Simulation summary

[rSCAN] monoclinic GeSi2O6 [C2]: theoretical band gap = 5.36 eV
[mBJ] cubic BiPb2TaO6 [Fm-3m]: theoretical band gap = 1.69 eV
[PET-MAD-S 1.6 (machine-learned potential)] tetragonal ordered Sn1.5Ge0.5C [I-4m2]: lowest q = 0 optical phonon frequency ν_opt (minus sign if imaginary) = 47.24 cm-1
[vdW-DF] orthorhombic ordered Ta0.5Nb0.5As0.5P0.5 [Imm2], under biaxial strain of +1.5% in the (001) plane: average Fermi velocity = 3.351 10⁵ m/s
[GW (G0W0@PBE)] cubic ordered KTa0.5Nb0.5O3 [Fm-3m]: theoretical band gap = 2.64 eV [measured: KTa0.5Nb0.5O3 (alloy): band gap 3.6 eV]
[MACE-MPA-0 (machine-learned potential)] orthorhombic IrCoAl4 [Cmmm], -1.5% uniaxial strain parallel to [100]: E_strain = 3.624 meV/atom, uniaxial tensile stress (negative in compression) = -4.921 GPa
[PBE] monoclinic Ti4W3IrSi8 [Pm], P = 4 GPa: average DOS within approximately ±0.4 eV of the Fermi level = 0.614 states/eV per atom
[GW (G0W0@LDA)] KCl: theoretical band gap = 8.05 eV [measured: band gap 8.7 eV (single crystal, direct)]